First-principles data

Crystal	Space group	Theory	Shear modulus [GPa]	Young's modulus [GPa]
C₃V₄	Cmmm	r2SCAN	168	414
wurtzite-derived N₃PZn₂	-	r2SCAN	105	266